Computed values

formula, space group, functional, result
Pd3Ag, Cmmm, DFT (r2SCAN), volume per atom 15 Å^3/atom
Sc3GeTe2, R-3m, DFT (r2SCAN), net magnetic moment μ 0.0 μB per atom
GeSi2O6, C2/c, hybrid DFT (HSE06), volume per atom 15 Å^3/atom
TlSc4Se3, P63/mmc, isotropic Eliashberg theory in r²SCAN, Tc (isotropic Migdal–Eliashberg) 2.4 K
Ag2BeSiTe4, I-42m, hybrid DFT (HSE06), E_form -0.2 eV/atom
LiMnVF6, P321, "PBEsol+U, on the structure from r²SCAN+U", high-frequency dielectric constant ε∞ 2.51
Rb2HgSnTe4, I-42m, hybrid DFT (HSE06), "maximum directional lattice thermal conductivity κ_lat at T = 300 K (BTE with HSE06 force constants) 0.89 W/m-K; ΔκL/κL from natural to isotopically pure composition (HSE06, 300 K) 1.0 %"
A-site-ordered perovskite TmCu3Mn4O12, -, DFT (r2SCAN), E_form -1.9 eV/atom